When Pd incorporated on the Au sublattice (PdAu) in Au<sub>2</sub>Nb in No. 191 (substitution level 1/18) is calculated with PET-OMat-S (machine-learned potential), the energy of substitution is -0.5 eV.
We ran TASK on Cu substituting for Pt in Mg6PtGa2 in P-62m (16.7% Cu) and found that its D(E) averaged from about 0.4 eV below to about 0.4 eV above E<sub>F</sub> is 0.309 states/eV per atom.
We ran PBEsol on Co<sub>2</sub>FePt in No. 119 and found that its lowest zone-center optical phonon frequency (negative if imaginary) is 144.6 1/cm.
We ran AM05 on a (11-20) slab of As<sub>2</sub>NaPb<sub>2</sub>Rb in No. 156 (d<sub>slab</sub> = 8.5 Å) (remark: doubtful: it includes the strain energy of another functional's geometry) and found that its surface formation energy is 0.4 J m⁻².